{"compound": "monoclinic Ag2Al2TeSe3", "space_group": "C2", "method": "WC", "remark": "doubtful: it includes the strain energy of another functional's geometry", "excess enthalpy over a mechanical mixture of I-42d AgAlTe2 and I-42d AgAlSe2 [meV atom⁻¹]": 9.638}